Simulation summary

r²SCAN predicts that PtSn₂O₆ in Pnnm has a density ρ of 7.38 g/cm3, an energy above the lowest-energy combination of other phases of 75 meV/atom and a cohesion energy of 4.63 eV/atom.
r²SCAN+rVV10 gives Hg₃Au₂S₄ in Ccce a density ρ of 8.27 g/cm3, an energy above the lowest-energy combination of other phases of 45 meV/atom and a cohesion energy of 2.60 eV/atom.
Experiment gives SiAs2 (Pbam) a density of 4.3 g/cm³. r²SCAN predicts that silicon diarsenide in P-42m has a density ρ of 4.43 g/cm3, an energy above the lowest-energy combination of other phases of 146 meV/atom, a cohesion energy of 3.44 eV/atom and a D(E_F) of 0.24 per eV per atom.
r²SCAN+U gives RbNi(SO₄)₂ in P-3 a density ρ of 3.38 g/cm3 and an energy above the lowest-energy combination of other phases of 49 meV/atom.
r²SCAN predicts that Na₂MnIrO₆ in R3 has a density ρ of 5.49 g/cm3 and a cohesion energy of 4.48 eV/atom.
r²SCAN+U gives CuFeBr₄ in P-42c a density ρ of 4.13 g/cm3 and an energy above the lowest-energy combination of other phases of 53 meV/atom.
r²SCAN gives Li3PdF5 in Cmcm a density ρ of 3.96 g/cm3, an energy above the lowest-energy combination of other phases of 68 meV/atom and a cohesion energy of 3.99 eV/atom.
r²SCAN predicts that Heusler Ni₂MnSn has a density ρ of 8.86 g/cm3, an energy above the lowest-energy combination of other phases of 10 meV/atom, a cohesion energy of 4.19 eV/atom and a D(E_F) of 0.50 per eV per atom.
r²SCAN predicts that LiSr₂Mg₂N₃ in P3m1 has a density ρ of 3.95 g/cm3, an energy above the lowest-energy combination of other phases of 60 meV/atom and a cohesion energy of 3.59 eV/atom.
r²SCAN predicts that Y₂NiSi₂ in Amm2 has a density ρ of 4.93 g/cm3, a cohesion energy of 5.28 eV/atom and a D(E_F) of 0.69 per eV per atom.
r²SCAN+rVV10 predicts that BeMnGeTe₄ in I-4 has a density ρ of 5.27 g/cm3 and a cohesion energy of 3.33 eV/atom.
r²SCAN predicts that KNbF₃ in Pm-3m has a density ρ of 3.78 g/cm3, an energy above the lowest-energy combination of other phases of 372 meV/atom and a cohesion energy of 4.56 eV/atom.